Simulation summary

crystal	functional	grain boundary segregation energy for the lowest-energy site [eV]	misfit volume ΔV [Å^3]
C in Ru at 400 K	r²SCAN	-1.923	8.005
Cl-doped Pt at 450 K	r²SCAN	-1.462	4.835